At the r2SCAN+rVV10 level, I-42d AgInTe2(001) on Pm-3m Ca3SnO(100) shows a work of separation (WoS) of 1.37 J/m2, a closest atomic contact across the interface of 2.89 Å and an interface dipole potential step ΔV of 2.72 eV.
According to r2SCAN+rVV10, Pt(001) on top of LiYF4(112) (remark: this method failed a lab check: a work of adhesion's change between two substrates) has an interfacial cleavage energy of 0.530 J/m2, a work of adhesion (limited to the metal's work of cohesion) of 0.530 J/m2 and a θc of 142 degrees.
At the r2SCAN+rVV10 level, Cmcm TaB(010) on P-421m AgYTe2(001) (remark: this method failed a lab check: work of separation) shows a work of separation (WoS) of 2.25 J/m2.
According to r2SCAN+rVV10, monoclinic InTaO4(010) deposited on rhombohedral MgPdF6(01-12) has a work of separation (WoS) of 0.636 J/m2, a closest atomic contact across the interface of 2.22 Å and an interface dipole potential step ΔV of -0.312 eV.
At the r2SCAN+rVV10 level, MAX-phase Zr2InN(0001) deposited on tetragonal Fe2B(211) shows a work of separation (WoS) of 4.77 J/m2, a closest atomic contact across the interface of 2.33 Å and a Φ(Zr2InN) − Φ(Fe2B) of -0.232 eV.
At the r2SCAN+rVV10 level, orthorhombic AlInN2(010) [wurtzite (10-10)] deposited on β-TeO3(01-12) shows a work of separation (WoS) of 1.96 J/m2, a closest atomic contact across the interface of 2.00 Å and an interface dipole potential step ΔV of -3.74 eV.
According to r2SCAN+rVV10, face-centered cubic Ag(111) deposited on orthorhombic Al4CO4(110) (remark: this method failed a lab check: work of separation) has a work of separation (WoS) of 0.565 J/m2.
At the r2SCAN+rVV10 level, cubic CaSe(100) deposited on tetragonal AlInAs2(001) [zincblende (100)] shows a work of separation (WoS) of 0.821 J/m2, a closest atomic contact across the interface of 3.04 Å and an interface dipole potential step ΔV of -1.14 eV.
According to r2SCAN+rVV10, Pnma YAlO3(100) on R-3m RbSmO2(10-14), fit 2 has a work of separation (WoS) of 1.14 J/m2, a closest atomic contact across the interface of 2.18 Å and an interface dipole potential step ΔV of 2.14 eV.
At the r2SCAN+rVV10 level, F-43m TbNiSb(100) on Fm-3m NaCl(100) shows a work of separation (WoS) of 0.469 J/m2, a closest atomic contact across the interface of 2.34 Å and an interface dipole potential step ΔV of 1.45 eV.
At the r2SCAN+rVV10 level, hexagonal C(0001) deposited on tetragonal Sr4P2O(001), lattice match 3 (remark: this method failed a lab check: work of separation) shows a work of separation (WoS) of 0.435 J/m2.
At the r2SCAN+rVV10 level, scheelite HfGeO4(001) deposited on cubic BaS(100) shows a work of separation (WoS) of 0.751 J/m2, a closest atomic contact across the interface of 2.18 Å and an interface dipole potential step ΔV of 1.26 eV.